DFT results

At the harmonic transition-state theory on r²SCAN+rVV10//rev-vdW-DF2 level, HCOOH* → HCOO* + H* on Ru(0001) precovered with 2.9 PF$_3$/nm² (supercell area of 1.02 nm²) (remark: the same calculation in rev-vdW-DF2 missed its lab check on clean surfaces' barriers; any barrier to entering the layer is left out) shows a log10(reaction probability per collision from the gas) at 300 °C, site blocking by the layer ignored of 0.0.

According to harmonic transition-state theory on rev-vdW-DF2, the reaction Rh(EtCp)(chd)* → Rh(chd)* + (EtCp)* on Rh(211) precovered with 7.9 O per nm² (1.78 nm² cell, chd: 1,3-cyclohexadiene) (remark: this method missed its lab check on clean surfaces' barriers; a lower path may have been missed; may be too fast, as any rise to the separated fragments isn't counted) has a log10(reaction probability per collision from the gas) at 300 °C, site blocking by the layer ignored of -0.3.

At the harmonic transition-state theory on rev-vdW-DF2 level, N$_2$H$_4$* → NH$_2$NH* + H* on Mo(110) precovered with 2.9 (CH$_3$)$_3$CN/nm² (supercell area of 1.75 nm²) (remark: this method missed its lab check on clean surfaces' barriers; any barrier to entering the layer is left out) shows a log10(reaction probability per collision from the gas) at 300 °C, site blocking by the layer ignored of 0.0.

According to harmonic transition-state theory on r²SCAN+rVV10//rev-vdW-DF2, the reaction chd* → cyclo[CH2CHCHCHCHCH]* + H* on Ir(111) precovered with 1.9 (MeCp) per nm² (1.61 nm² cell, chd: 1,3-cyclohexadiene) (remark: the same calculation in rev-vdW-DF2 missed its lab check on clean surfaces' barriers; any barrier to entering the layer is left out; may be too fast, as any rise to the separated fragments isn't counted) has a log10(reaction probability per collision from the gas) at 300 °C, site blocking by the layer ignored of 0.0.